Computed values

Task: estimate the PET-OMat-S (machine-learned potential) result for cubic TiIrCoAl (space group F4̄3m) (with the lattice vectors of HfIrCoAl) (remark: without LO-TO splitting).
Answer: maximum zone-center phonon frequency (no LO-TO splitting) 264 cm^-1